Calculated properties

## tetragonal ordered Mg0.6Zn0.4O (#139)
SevenNet-l3i5 (machine-learned potential) results
average volume per atom: 10 A^3/atom

## tetragonal BaSrTi2O6 (BST50) (#123), uniaxial strain ∥ [001]: -1.5%
GGA-PBE results
remark: doubtful
orientationally averaged effective hole mass (harmonic average): 1.176 m0